With optB88-vdW//rev-vdW-DF2, we obtain for the H-transfer step from adsorbed CH3C(O)2CHC(CH2)O to the Ru(10-11) surface, CH3C(O)2CHC(CH2)O* → CH3C(O)2CHC(CH)O* + H* (remark: the same calculation in rev-vdW-DF2 missed its lab check) an energy barrier for the surface reaction from the adsorbed initial state of 0.99 eV.